First-principles data

ωB97M-V/SMD//B3LYP-D4 gives the aqueous cleavage of the B-N bond of B(OH)2-NHB(NH2)2 (a cluster model of boron nitride) by HF (3 additional explicit H₂O, etchant at 1 mol L⁻¹, associative reaction path) (remark: this method missed its lab check) an electronic energy of the reactant complex relative to the separated reactants of -54.8 kJ/mol, an electronic energy of the first transition state relative to the separated reactants (B-F forms) of -5.2 kJ/mol, an electronic energy of the intermediate relative to the separated reactants (adduct) of -78.0 kJ/mol, an electronic energy of the second transition state relative to the separated reactants (B-N breaks) of -53.9 kJ/mol and an electronic energy of the product complex relative to the separated reactants of -82.0 kJ/mol.
ωB97X-D3(BJ) predicts that gaseous GeHI2 (name: diiodogermyl radical) has a zero-point energy of 0.239 eV.
HSE06 ΔSCF on r2SCAN+rVV10 geometries predicts that a Mg atom (bonded to 4 C, and to 2 N and Al of the surface) of intact adsorbed MgCp2 on clean AlN(10-10) surface (at a coverage of 1.08/nm²) (remark: its lab check passed, but had no case like this; partly dissociated, with a bond stretched by over 18%; its calibration, in a metal, may not carry over) has a core-level Mg 2p3/2 binding energy (from the vacuum level of the adsorbate-free surface, calibrated to one measured line) of 55.87 eV.
r²SCAN gives H_i in hafnium (space group P63/mmc, hexagonal) (lowest-energy site, H coordinated by 4 Hf) (remark: rough, from a coarse k-mesh) a relaxation volume of 3.3 Å³.
PBE0-D3(BJ) on r2SCAN+rVV10 geometries gives one He atom in non-crystalline SiOCN with 11 atom % H (represented by Si40O40N18C10H14) (at the bottleneck in one glass model, encircled by 8 Si, 1 C, 2 N and 5 O atoms, centred 2.13 Å from the closest atom of the undistorted host, tightest contact 2.19 Å from guest He to host H) (remark: not checked against measurements; the glass is a bond-switching model) a barrier to permeation (highest point of the easiest path through the glass, relative to the free gas) of 0.04 eV and a barrier to diffusion (highest point of the easiest path through the glass, relative to the lowest site) of 0.09 eV.
r2SCAN ΔSCF on HSE06 geometries gives a Si atom (bonded to 4 O at 1.58 to 1.74 Å; 2.3 Å from the defect's centre; 2.4 Å into the amorphous SiO2 from the interface) at interstitial H (charge +1; 1.3 Å into the amorphous SiO2 from the interface) in a stack of SiO2/strained-Si0.75Ge0.25(110) (in-plane lattice constant of Si) (remark: atoms' shifts narrowly missed their lab check; one small model of the interface; the frozen core made Si's shifts 12% too large in test molecules; includes this model's interface dipole) a core-level Si 2p binding-energy shift (relative to the mean line inside the Si0.75Ge0.25 without the defect) of 4.88 eV.
harmonic transition-state theory on optB88-vdW//rev-vdW-DF2 gives the elementary step *EtCp + *O → *cyclo[C(CH2CH2)CHCHCHCH] + *OH over Ru(10-11) (remark: the same calculation in rev-vdW-DF2 missed its lab check on barriers) a log10 of the forward rate constant in s⁻¹ (200 °C, per site at unit coverages) of -2.2, a log10 of the forward rate constant in s⁻¹ (300 °C, per site at unit coverages) of 0.4, a log10 of the forward rate constant in s⁻¹ (400 °C, per site at unit coverages) of 2.2 and a log10 of the backward rate constant in s⁻¹ (300 °C, per site at unit coverages) of 3.3.
binary-encounter-Bethe (BEB) theory on Hartree-Fock orbitals with an ωB97M-V threshold gives gaseous XeF4 (name: xenon tetrafluoride) (remark: not checked against measurements) a total electron-impact ionization cross section at 200 eV of 6.71 Å², a total electron-impact ionization cross section at 500 eV of 4.45 Å² and a total electron-impact ionization cross section at 1000 eV of 2.84 Å².
r2SCAN ΔSCF gives the metal atom (of those within 4 Å) whose 1s level changes most at interstitial H (charge +1) in amorphous InGaZnO4 quenched at 270 K/ps (remark: not checked against measurements; a learned potential made the glass; without the cell's charged background, about 0.2 eV higher per unit of positive charge; some sites include a lasting rearrangement of the glass) a core-level Ga 2p binding-energy shift (relative to its element's mean in the defect-free film, mean over 12 sites where that is Ga) of 0.33 eV, a core-level Ga 2p binding-energy shift (relative to its element's mean in the defect-free film, lowest of 12 sites where that is Ga) of -0.08 eV, a core-level Ga 2p binding-energy shift (relative to its element's mean in the defect-free film, highest of 12 sites where that is Ga) of 0.63 eV, a core-level Ga 2p binding-energy shift (relative to its element's mean in the defect-free film, mean over the 9 sites where it's bonded to 4 O) of 0.36 eV, a core-level Ga 2p binding-energy shift (relative to its element's mean in the defect-free film, mean over the 3 sites where it's bonded to 5 O) of 0.22 eV and a core-level In 3d binding-energy shift (relative to its element's mean in the defect-free film, mean over 8 sites where that is In) of 0.27 eV.
r²SCAN gives Ni on Si's site in 4H-SiC (space group P63mc) (on the hexagonal site of Si, net spin 3 μB at charge -1 and 2 μB at charge -2) (remark: such barriers missed their lab check, and real ones can be far lower) a classical capture barrier from the configuration-coordinate curves (electron capture at charge -1) of 0.05 eV and a Marcus capture barrier (electron capture at charge -1) of 0.05 eV.
r²SCAN predicts that As interstitial migration in beta-silicon nitride (path: the lowest for long-range travel along one line, charge -1) (remark: not checked against measurements) has a migration barrier at a hydrostatic volume change of -1.5% of 0.380 eV, a migration barrier at a hydrostatic volume change of +1.5% of 0.454 eV, a migration barrier at -2% biaxial strain in the (001) plane of 0.299 eV, a migration barrier at +2% biaxial strain in the (001) plane of 0.513 eV, a migration barrier at -1% strain under uniaxial stress along [100] in the most favourable orientation of 0.331 eV and a migration barrier at +1% strain under uniaxial stress along [100] in the most favourable orientation of 0.390 eV.
HSE06 gives V_Y in cubic yttrium oxide (space group Ia-3, cubic) (charge -2, spin 1/2, on the Y site with 6 O at a mean 2.28 Å, about C1 symmetry, nucleus: O with 4 Y at 2.27 to 2.37 Å, 2.76 Å from the atom with the most spin) (remark: this charge is never the stable one) a principal ¹⁷O hyperfine value (smallest in size) of 1.27 MHz, a principal ¹⁷O hyperfine value (middle in size) of 1.32 MHz, a principal ¹⁷O hyperfine value (largest in size) of -20.8 MHz and a core-polarization part of the isotropic ¹⁷O hyperfine coupling of 6.11 MHz.
optB88-vdW//rev-vdW-DF2 gives SiHCH2CHCH2* → SiCH2CHCH2* + H* on Co/Si-terminated CoSi2(110) (remark: the same calculation in rev-vdW-DF2 missed its lab check; the surface itself rearranges; the saddle has no imaginary mode on a rigid slab) an activation barrier from the adsorbed reactant of 0.95 eV.
PBEsol + a Boltzmann size-effect model gives Ti2AlC MAX phase (grain-boundary-free, perfectly rough surfaces (p = 0), orientationally averaged) (remark: not checked against measurements; its bulk resistivity comes from a calculation that missed its lab check) a square-wire resistivity at 295 K (5 nm wide) of 75.0 μΩ cm, a square-wire resistivity at 295 K (10 nm wide) of 45.4 μΩ cm, a square-wire resistivity at 295 K (20 nm wide) of 30.4 μΩ cm and a square-wire resistivity at 295 K (50 nm wide) of 21.6 μΩ cm.
DLPNO-CCSD(T)/CBS//B3LYP-D4 plus ωB97M-V/SMD solvation predicts that the forward reaction of the aqueous equilibrium H2O + [In(OH)3(NH2)]⁻ ⇌ NH3 + [In(OH)4]⁻ (1 mol dm⁻³ in pure water, undissociated forms, no explicit solvent) (remark: checked against only a few measurements) has a Gibbs energy of reaction at 25 °C of -46.1 kJ/mol.
rev-vdW-DF2 gives CH3CH(CH3)CH3* → CH3C(CH3)CH3* + H* on N/Ti-terminated TiN(100) a C-H distance in the transition state (breaking bond) of 1.61 Å, a magnitude of the transition state's imaginary frequency (rigid slab) of 362 cm-1, a net Bader charge on the adsorbate in the transition state of -0.16 e and a zero-point correction to the forward barrier of -0.14 eV.